{"formula": "HgCu₂SiTe₄", "sg": "Pmn2₁", "xc": "SevenNet-l3i5 (machine-learned potential)", "bulk modulus [GPa]": 44}
{"formula": "Sc3MoHf3N8", "sg": "R-3m", "xc": "MACE-MPA-0 (machine-learned potential)", "bulk modulus [GPa]": 210}
{"formula": "Mg₆S₃SeTe₂", "sg": "Cm", "xc": "PET-OMat-S (machine-learned potential)", "bulk modulus [GPa]": 43}
{"formula": "Mo₄RuNb", "sg": "Cmmm", "xc": "PBEsol", "bulk modulus [GPa]": 267}
{"formula": "NbRb₂SeCl₅", "sg": "I4mm", "xc": "PET-MAD-S 1.6 (machine-learned potential)", "bulk modulus [GPa]": 15}
{"formula": "BiCuTe", "sg": "C2/c", "case": "on the lattice of AuBiTe", "xc": "PBEsol", "remark": "doubtful: it relaxed to a cell whose proportions differ from the given one's by over 8%", "bulk modulus [GPa]": 9}
{"formula": "Cu2CdGeTe4", "sg": "I-4", "xc": "MACE-MPA-0+D3(BJ) (machine-learned potential)", "bulk modulus [GPa]": 48}
{"formula": "GaIn₆As₇", "sg": "R3", "xc": "SevenNet-l3i5+D3(BJ) (machine-learned potential)", "bulk modulus [GPa]": 56}
{"formula": "Ti5Al3C", "sg": "P63/mcm", "xc": "PET-OMAD-S (machine-learned potential)", "bulk modulus [GPa]": 108}
{"formula": "YLa3O6", "sg": "R-3", "xc": "PBEsol", "bulk modulus [GPa]": 98}
{"formula": "Ni3Zn3Ga2", "sg": "Pmmm", "xc": "MACE-MPA-0 (machine-learned potential)", "bulk modulus [GPa]": 128}
{"formula": "NiAg7", "sg": "I4/mmm", "xc": "EAM (force field)", "bulk modulus [GPa]": 111}
{"formula": "CdB₂O₄", "sg": "Cccm", "xc": "PBEsol", "bulk modulus [GPa]": 130}
{"formula": "Zr₃CdN", "sg": "Cmcm", "xc": "MACE-MPA-0 (machine-learned potential)", "bulk modulus [GPa]": 129}
{"formula": "Zr₃TiS₆Se₂", "sg": "R-3m", "xc": "PET-OMAD-S (machine-learned potential)", "bulk modulus [GPa]": 42}
{"formula": "C₂₀H₁₃Br₂N", "sg": "P-1", "xc": "rVV10", "bulk modulus [GPa]": 10}